Calculated properties

* film of Mg (0001) on Ca₂SnO₄ (010): r²SCAN+rVV10 shortest nearest-neighbour distance across the interface 1.99 Å
* film of cubic C (111) on Sm₂O₂S (0001): r²SCAN+rVV10 shortest nearest-neighbour distance across the interface 1.46 Å
* film of ScAl₃ (100) on rhombohedral GeTe (112̄0): r²SCAN+rVV10 shortest nearest-neighbour distance across the interface 2.56 Å, interface dipole -0.646 eV
* Fd-3m C(111) on P-3m1 La2O3(0001): r²SCAN+rVV10 shortest nearest-neighbour distance across the interface 1.46 Å
* film of LuIr₂ (100) on Ca₃Ti₂O₇ (100): r²SCAN+rVV10 shortest nearest-neighbour distance across the interface 2.00 Å, interface dipole 2.34 eV
* film of V₃Sn (111) on RbNdO₂ (0001): r²SCAN+rVV10 shortest nearest-neighbour distance across the interface 3.55 Å, interface dipole 2.55 eV
* film of CuAl₂ (110) on trigonal SiO₂ (011̄1): r²SCAN+rVV10 shortest nearest-neighbour distance across the interface 1.88 Å, interface dipole 0.163 eV
* film of Au (100) on hexagonal CuAlO₂ (101̄0): r²SCAN+rVV10 shortest nearest-neighbour distance across the interface 2.65 Å, interface dipole 0.516 eV
* film of HoTe (100) on ScAlN₂ (010) [wurtzite (10-10)]: r²SCAN+rVV10 shortest nearest-neighbour distance across the interface 2.23 Å, interface dipole 1.64 eV
* film of LaCuO₃ (011̄2) on VFeSb (110): r²SCAN+rVV10 shortest nearest-neighbour distance across the interface 1.70 Å, interface dipole 2.34 eV
* film of AuSn₄ (110) on SiC₂N₄ (100), fit 2: r²SCAN+rVV10 shortest nearest-neighbour distance across the interface 2.24 Å
* film of Sr (101̄0) on SrIn₂P₂ (0001): r²SCAN+rVV10 shortest nearest-neighbour distance across the interface 3.28 Å, interface dipole -1.71 eV
* Fm-3m Cu(110) on Pbcn CaNb2O6(010), fit 2: r²SCAN+rVV10 shortest nearest-neighbour distance across the interface 1.91 Å, interface dipole -0.121 eV
* film of ZrN (100) on Rb₂SnCl₆ (100): r²SCAN+rVV10 shortest nearest-neighbour distance across the interface 2.56 Å, interface dipole -1.55 eV
* Imm2 Cu2SnTe3(010) on I-42d AgInS2(101): r²SCAN+rVV10 shortest nearest-neighbour distance across the interface 2.29 Å, interface dipole -0.635 eV
* film of CuRhO₂ (011̄2) on cubic C (111): r²SCAN+rVV10 shortest nearest-neighbour distance across the interface 1.42 Å